[optB88-vdW on rev-vdW-DF2 geometries] clean NiAl(110), ordered monolayer of the thiol C6H5F9S (R-SH → RS* + ½ H2, R = 1H,1H,2H,2H-perfluorohexyl) (remark: this kind of calculation missed its lab check): surface coverage that minimizes the energy per molecule (out of 2.47, 2.89 and 3.46) = 3.46 molecules/nm²